Q: What does rev-vdW-DF2//r²SCAN+rVV10 give for the reaction CoCp(CO)2 → Co(C5H5)(CO)* + CO (CoCp(CO)2 = dicarbonyl(cyclopentadienyl)cobalt) at a full inhibitor layer of acetic acid (bound by AcOH + OH* → C2H3O2* + H2O; 3.4 per nm²) on amorphous SiO2 with 4.1 OH per nm² (1.45 nm² cell) (remark: not checked against measurements; one patch of a glass that a learned potential made; the slab has a lower form)?
A: The energy of the adsorbed products relative to the separated reactants is 1.87 eV and the reaction energy to the fully separated products, referenced to the separated reactants is 2.02 eV.

Task: estimate the transition-state theory on rev-vdW-DF2//r²SCAN+rVV10 result for the reaction O-H* + HfCl4 → O-HfCl3* + HCl at a full inhibitor layer of aniline (bound by aniline + OH* → C6H6N* + H2O; 4.2 per nm²), less one molecule per cell, on amorphous HfO2 with 6.7 OH per nm² (1.19 nm² cell, gas at 10 Pa) (remark: not checked against measurements; from a constrained structure, not a true saddle; one patch of a glass that a learned potential made; the top may be a constrained point on the way into the layer; with estimated vibrations).
Answer: log10 of the reaction probability per surface collision at 250 °C -3.1

Task: estimate the optB88-vdW//r²SCAN+rVV10 result for the reaction CoCp(CO)2 → Co(C5H5)(CO)* + CO* (CoCp(CO)2 = dicarbonyl(cyclopentadienyl)cobalt) at a full inhibitor layer of butanethiol (bound by BuSH → C4H9S* + ½ H2; 6.1 per nm²), less one molecule per cell, on bare Cu(111) slab (A = 1.48 nm² per cell) (remark: not checked against measurements; the top may be a constrained point on the way into the layer).
Answer: transition-state level, with the zero of energy at the separated reactants 1.30 eV, ΔE‡ (from the adsorbed state) 1.95 eV and change in transition-state energy on inhibition, inhibited minus uninhibited, most favourable site on each surface 1.93 eV

Q: What does transition-state theory on rev-vdW-DF2//r²SCAN+rVV10 give for tricarbonyl(trimethylenemethane)ruthenium adsorbed on (0001) face of beta-Si3N4 carrying 6.0 silicon-hydrogen bonds and 6.0 NH groups per square nanometre (A = 1.50 nm² per cell) (remark: not checked against measurements)?
A: The lg(k_des/s⁻¹), molecular desorption, T = 150 °C is 12.7.

Q: What does transition-state theory on rev-vdW-DF2//r²SCAN+rVV10 give for the reaction AlH3(NMe3) → AlH3* + NMe3* (AlH3(NMe3) = trihydrido(trimethylamine)aluminium) at a full inhibitor layer of butanethiol (bound by BuSH → C4H9S* + ½ H2; 5.6 per nm²) on pristine TiN(100) (1.78 nm² periodic slab, gas held at 10 Pa) (remark: not checked against measurements; from a constrained structure, not a true saddle; the final products' energy is unknown; the inhibitors move aside, over an unknown barrier; the reference layer relaxed to a lower form; with estimated vibrations)?
A: The log10 of net reaction events per site per second at 150 °C, disregarding competing reactions is -54.9, the log10 of net reaction events per site per second at 250 °C, disregarding competing reactions is -44.4 and the log10 of net reaction events per site per second at 350 °C, disregarding competing reactions is -37.2.

Q: What does transition-state theory on ωB97M-V//r²SCAN+rVV10 give for the reaction O-H* + Ru(cymene)(chd) → O-Ru(chd)(cymene·H)* (Ru(cymene)(chd) = (1,3-cyclohexadiene)(p-cymene)ruthenium) on amorphous Ta2O5 with 4.7 OH per nm² (1.27 nm² cell, gas at 10 Pa) (remark: r2SCAN+rVV10 missed its lab check on sticking probabilities; a lower path may exist; one patch of a glass that a learned potential made; the slab has a lower form; with estimated vibrations)?
A: The log10 of the forward rate constant from the adsorbed state (s⁻¹) at 250 °C is -4.7.

Q: What does r²SCAN+rVV10 give for imidazole adsorbed on bare Ru(0001) (1.01 nm² cell)?
A: The shortest distance from the molecule's C to the surface's Ru is 2.16 angstrom, the shortest distance from the molecule's N to the surface's Ru is 2.14 angstrom, the maximum N-C bond elongation upon adsorption is 6 % and the net Bader charge on the adsorbed molecule is -0.42 e.

Q: What does transition-state theory on rev-vdW-DF2//r²SCAN+rVV10 (no better than guessing on published processes) give for the initial uptake of bis(ethylbenzene)molybdenum with no inhibitor on bare Mo(110) versus amorphous SiO2 with 4.1 Si-CH3 per nm² (gas-phase precursor at a pressure of 10 Pa) (remark: this method missed its lab check on sticking probabilities; first steps on ideal surfaces, not a film's selectivity; one patch of a glass that a learned potential made; the slab may have a lower form; this approach missed its lab check on selectivity; uptake on Mo(110) may be too high; uptake on methylated SiO2 is rough)?
A: The log10 of the uptake rate on Mo(110) over that on methylated SiO2 (150 °C) is 26.1, the log10 of the uptake rate on Mo(110) over that on methylated SiO2 (250 °C) is 21.0 and the log10 of the uptake rate on Mo(110) over that on methylated SiO2 (350 °C) is 17.5.

Task: estimate the optB88-vdW//r²SCAN+rVV10 result for the reaction Ru(tmm)(CO)3 → C7H5O3Ru* + H* (by C-H scission; Ru(tmm)(CO)3 = tricarbonyl(trimethylenemethane)ruthenium) at a full inhibitor layer of aniline (bound by aniline → C6H6N* + ½ H2; 3.4 per nm²), less one molecule per cell, on bare WC(0001), ending in W (0.88 nm² cell) (remark: not checked against measurements; the layer has a lower form).
Answer: transition-state level, with the zero of energy at the separated reactants -1.36 eV, ΔE‡ (from the adsorbed state) 0.34 eV, change in transition-state energy on inhibition, inhibited minus uninhibited, most favourable site on each surface 3.61 eV and energy of the adsorbed products relative to the separated reactants -2.37 eV

Q: What does rev-vdW-DF2//r²SCAN+rVV10 give for the reaction Ru(C6H6)(chd·H)* + H2 → RuH(C6H6)* + chd·H2 on a-TiO2 at 4.1 OH nm⁻² with surface-bound O-Ru(C6H6)(chd·H)* from the Ru(C6H6)(chd) + O-H* step that moves H onto chd (A = 1.46 nm² per cell) (remark: not checked against measurements; a lower path may exist; one patch of a glass that a learned potential made)?
A: The ΔE‡ (from the adsorbed state) is 1.11 eV and the transition-state level, with the zero of energy at the separated reactants is 1.02 eV.

Q: What does transition-state theory on rev-vdW-DF2//r²SCAN+rVV10 give for MoOCl4 adsorbed on a full inhibitor layer of aniline (bound by aniline → C6H6N* + ½ H2; 2.7 per nm²), less one molecule per cell, on bare W(110) (1.48 nm² cell, gas at 10 Pa) (remark: not checked against measurements; its electronic state is in doubt; with estimated vibrations)?
A: The common logarithm of the fraction of sites occupied by the intact molecule at equilibrium at 400 °C, disregarding reactions is 0.0.

Q: What does transition-state theory on rev-vdW-DF2//r²SCAN+rVV10 give for MoO2Cl2 adsorbed on a full inhibitor layer of trimethoxy(propyl)silane (bound by Si(nPr)(OMe)3 + H* → SiC5H13O2* + CH4O; 2.0 per nm²), less one molecule per cell, on amorphous WO3 with 4.1 OH per nm² (a model of tungsten's native oxide) (1.46 nm² cell, gas at 10 Pa) (remark: not checked against measurements; one patch of a glass that a learned potential made; with estimated vibrations)?
A: The common logarithm of the fraction of sites occupied by the intact molecule at equilibrium at 400 °C, disregarding reactions is -8.6.

Task: estimate the transition-state theory on r²SCAN+rVV10 result for the reaction AlCl3 → AlCl* + Cl* + Cl* at a full inhibitor layer of (dimethylamino)trimethylsilane (bound by SiMe3(NMe2) → SiC5H14N* + ½ H2; 2.0 per nm²), less one molecule per cell, on bare Mo(110) slab (1.54 nm² periodic slab, gas held at 10 Pa) (remark: not checked against measurements; an upper limit; with estimated vibrations).
Answer: log10 of the reaction probability per surface collision at 250 °C 0.0

Task: estimate the transition-state theory on rev-vdW-DF2//r²SCAN+rVV10 (no better than guessing on published processes) result for the initial uptake of tetrakis(dimethylamido)hafnium with no inhibitor on bare β-Mo2N(001) versus amorphous HfO2 with 6.7 OH per nm² (precursor at 10 Pa) (remark: this method missed its lab check on sticking probabilities; first steps on ideal surfaces, not a film's selectivity; one patch of a glass that a learned potential made; the slab has a lower form; this approach missed its lab check on selectivity; uptake on Mo2N(001) may be too high).
Answer: log₁₀ of the uptake-rate ratio of Mo2N(001) to HfO2 at 150 °C 0.0, log₁₀ of the uptake-rate ratio of Mo2N(001) to HfO2 at 250 °C 0.0 and log₁₀ of the uptake-rate ratio of Mo2N(001) to HfO2 at 350 °C 0.2

Q: What does transition-state theory on optB88-vdW//r²SCAN+rVV10 give for the reaction O-[C5H10F3Si]* + MoO2Cl2 → O-MoOCl2(O[C5H10F3Si])* at a full inhibitor layer of (dimethylamino)dimethyl(3,3,3-trifluoropropyl)silane (bound by SiMe2(C2H4CF3)(NMe2) + H* → SiC5H10F3* + C2H7N; 1.8 per nm²) on a-Al2O3 with an OH site density of 7.2 sites/nm² (1.11 nm² periodic slab, gas held at 10 Pa) (remark: not checked against measurements; one patch of a glass that a learned potential made; the product can fall back, so it assumes a further step that takes 1 s; the slab has a lower form; with estimated vibrations)?
A: The log10 of net reaction events per site per second at 250 °C, disregarding competing reactions is -9.6, the log10 of net reaction events per site per second at 400 °C, disregarding competing reactions is -10.8 and the log10 of net reaction events per site per second at 550 °C, disregarding competing reactions is -11.6.